Within DFT-PBEsol, VMoSn3Te10 (space group Cm, #8) (remark: doubtful: the cell and its end members may not have kept one structure) is found to have a mixing energy relative to V2Sn3Te10 and Mo2Sn3Te10 in the C2/m structure of -0.321 meV per atom.